Q: What does DFT-HSE06 give for a neutral vacant In site (Va<sub>In</sub>) (site 2 of 7) in In<sub>7</sub>NAs<sub>6</sub> in No. 160 (simulation box of 42 atoms) (remark: doubtful: the cell isn't fully relaxed)?
A: The calculated widest DOS gap near the Fermi level E<sub>F</sub> is 0.225 eV, the calculated energy gap between occupied and unoccupied states is 0.225 eV, the net magnetic moment of the simulation cell (spin only) is 3 μB and the largest single-site spin moment (m<sub>max</sub>) is 0.770 μB.

Q: What does DFT-PBEsol give for the (110) surface of FeIr2Ni8 in C2/m (6.8 Å film)?
A: The DOS within ~0.2 eV of E<sub>F</sub> is 1.524 states/eV per atom, the spin polarization around the Fermi energy is -28.28 % and the largest single-site spin moment (m<sub>max</sub>) is 2.941 μB.

Q: What does WC give for Ti<sub>2</sub>Pd<sub>2</sub>Sn(0001) in No. 166 (slab thickness = 9.5 Å) (remark: doubtful: it includes the strain energy of another functional's geometry)?
A: The E<sub>surf</sub> is 1.8 J m⁻².

Task: estimate the DFT-r2SCAN result for a (010) film of Ca3YZr2N6 (about 10 Å thick ({11-20} on the underlying hexagonal axes), with Mg for the outermost Ca).
Answer: calculated bandgap 0.0 eV